DFT results

Compound; Space group; Case; Functional; Remark; Result
α-alumina; R-3c, no. 167; As-on-Al substitution (AsAl), [defect] = 1×10²⁰ cm⁻³, q = +2, ignoring scattering from mobile carriers; HSE06 (partly with r2SCAN force constants) + T-matrix and Boltzmann transport; the same calculation in r2SCAN missed its lab check on dopants that give free carriers; "mean phonon-defect scattering rate at 2 THz (mass perturbation only) 0.27 ns⁻¹; mean phonon-defect scattering rate at 3 THz (mass perturbation only) 1.9 ns⁻¹; mean phonon-defect scattering rate at 4 THz (mass perturbation only) 9.8 ns⁻¹; mean phonon-defect scattering rate at 6 THz (mass perturbation only) 160 ns⁻¹; mean phonon-defect scattering rate at 8 THz (mass perturbation only) 84 ns⁻¹; mean phonon-defect scattering rate at 12 THz (mass perturbation only) 38 ns⁻¹"
aqueous conversion of [GeCl(H2O)2]⁺ (trigonal pyramidal, singlet) to [GeCl(H2O)3]⁺ (seesaw, singlet); -; water in the balanced reaction taken as liquid; ωB97M-V/SMD//B3LYP-D4 with 12 explicit outer waters and a learned potential's vibrations; "not checked against measurements; unsure by about 10 kJ/mol"; standard Gibbs energy change (ΔG°, 25 °C) 2.0 kJ/mol
second transition state in the aqueous cleavage of the Si-N bond of Si(OSiH3)3-NHSiH3 (a cluster model of silicon oxynitride) by H3PO4; -; "3 further explicit waters, etchant at 1 mol/L, associative path; at this point: Si-N breaks"; B3LYP-D4/C-PCM; -; "Si–N_LG distance (LG: leaving group) 2.545 Å; magnitude of the imaginary wavenumber 116 1/cm"
titanium aluminide; P4/mmm, no. 123; freestanding 0.7-nm-thick (110)-oriented thin film, 5-atomic-layer film, symmetric Al termination, indexed in the four-atom cell setting; PBEsol on rescaled r2SCAN geometries; this method missed its lab check on elements' work functions; work function Φ 4.09 eV
bare CoSi2(111), ending in a Si-Co-Si trilayer; -; etch step NF3(g) → F (on 1 Si) + NF2 (near the surface, with no covalent bond to it) (NF3 breaking its N-F bond), 1.10 nm² cell; r2SCAN+rVV10; "not checked against measurements; the path was followed in a higher electronic state"; ΔE_rxn (separated reactants → product) -2.50 eV
zinc-blende indium phosphide; -; O-on-P substitution (OP), net spin moment: 0 μB for charge +1, 1 μB for charge 0; HISS; such values missed their lab check; "FWHM at 0 K of the luminescence from electron capture by a centre of charge +1 0.14 eV; spectral width of the emission at T = 0 K (h⁺ capture, initial q = 0) 0.14 eV"
amorphous carbon-doped silicon oxide (SiCOH) with a methyl/Si molar ratio of one third (represented by Si30C10O55H30); -; reaction Si-O + HCl → Si-Cl + H-O of one molecule with one Si-O bond, one site chosen for a low-lying TS, d(Si–O) = 1.62 Å, ∠Si–O–Si = 122°, 4 O on the attacked Si, 2 Si on the leaving O; r2SCAN+rVV10; "not checked against measurements; the glass is a bond-switching model"; ΔE(free molecule + empty glass → pre-reaction complex) -0.40 eV
W on Se's site beside a vacancy of Se across the layer in free-standing monolayer 2H-WSe2; -; -; hybrid DFT (HSE06); such values missed their lab check; "(+2/+1) charge transition level above the VBM -0.48 eV; (+2/+1) charge transition level below the CBM 2.55 eV; CTL (+2/+1) w.r.t. vacuum -5.95 eV; (+1/0) charge transition level above the VBM 0.39 eV; (+1/0) charge transition level below the CBM 1.69 eV; CTL (+1/0) w.r.t. vacuum -5.09 eV"
As substituting for Si at the Σ5 (210)[001] symmetric tilt grain boundary in diamond-cubic Si; -; most stable site, charge +1, one solute atom per 0.99 nm²; DFT (r2SCAN); no finite-size charge correction; "solute-to-nearest-Si distance for the As solute 2.38 Å; site volume of the As solute from Voronoi tessellation 21.4 Å3"
clean Si(001)-2×1, strained by −1.5% in its plane; -; neutral In atom on Si's site, 2.29 nm² cell; r2SCAN+rVV10; -; "bond-averaged d(In–host) for In in the surface atomic layer 2.54 Å; avg. In-host bond length (In in atomic layer 2) 2.67 Å; mean length of the In atom's bonds to the host (in the third atomic layer (between the dimer rows)) 2.56 Å; mean length of the In atom's bonds to the host (in the third atomic layer (under a dimer row)) 2.74 Å; mean length of the In atom's bonds to the host (in the fourth atomic layer (between the dimer rows)) 2.55 Å; mean distance from indium in the sixth atomic layer to its bonded host neighbours 2.52 Å"
AlH2F(ads) on W(110); -; -; r2SCAN+rVV10//rev-vdW-DF2; "the same calculation in rev-vdW-DF2 missed its lab check on binding energies; some starts fell apart, so it may be short-lived"; "adsorption Gibbs free energy ΔG_ads(T, p) at T = 200 °C and p = 10 Pa, harmonic approximation -2.55 eV; adsorption Gibbs free energy ΔG_ads(T, p) at T = 300 °C and p = 10 Pa, harmonic approximation -2.30 eV; adsorption Gibbs free energy ΔG_ads(T, p) at T = 400 °C and p = 10 Pa, harmonic approximation -2.06 eV"
product complex for the gas-phase protonolysis reaction Ir(CH2CHCH2)(CO)3 + CH3OH → Ir(CH3O)(CO)3 + CH3CHCH2; -; singlet state; ωB97X-D3(BJ); -; "r_Ir–C (bond cleaved in the reaction) 2.15 Å; Mayer bond order of the Ir–C bond broken in the reaction 1.26; r_H–O (bond cleaved in the reaction) 2.32 Å; Mayer bond order of the H–O bond broken in the reaction 0.00; r(Ir–O) for the bond made in the reaction 2.03 Å; Mayer bond order of the new Ir–O bond made by the reaction 0.58"
bare Ru(0001); -; "surface Ru atom (bonded to 9 Ru, and to C of the adsorbate; level with the adsorbate-free surface's top heavy atom) beside intact adsorbed CF3COOH, coverage 0.99 per nm²"; r2SCAN+rVV10; -; "minimum Ru–Ru bond length 2.59 Å; Ru-Ru bond length (max) 2.73 Å; Ru–C bond length to the adsorbate 2.12 Å"
Ta(CH3)3Cl2 adsorbed on Al-terminated Al3Ta(110); -; -; optB88-vdW//rev-vdW-DF2; "the same calculation in rev-vdW-DF2 missed its lab check on binding energies; an adsorbed state has a lower form, perhaps behind a barrier"; "adsorption Gibbs free energy ΔG_ads(T, p) at T = 200 °C and p = 10 Pa, harmonic approximation 0.61 eV; adsorption Gibbs free energy ΔG_ads(T, p) at T = 300 °C and p = 10 Pa, harmonic approximation 0.87 eV; adsorption Gibbs free energy ΔG_ads(T, p) at T = 400 °C and p = 10 Pa, harmonic approximation 1.12 eV"
4H-silicon carbide; -; Pd-on-Si substitution (PdSi), polytype 4H, Si h-site, defect charge -1, spin 2S = 3, no carrier-phonon scattering, orientational average; PBEsol (partly with r2SCAN force constants) + T-matrix and Boltzmann transport; "the same calculation in r2SCAN missed its lab check on dopants that give free carriers; the defect's scattering is probably a little low; leaves out scattering by the defect's spin or reorientation; from a small supercell, whose images affect the defect strongly"; "defect concentration n_d that lowers κ_L by 10% at 300 K 1.1e+18 cm⁻³; defect concentration n_d that lowers κ_L by 50% at 300 K 4e+19 cm⁻³"
O⁻ formation from gaseous OsOCl by electron-induced ion-pair dissociation, leaving OsCl⁺; -; -; B2GP-PLYP-D3(BJ)//ωB97X-D3(BJ); not checked against measurements; minimum energy thermochemically required for the reaction at 0 K 13.48 eV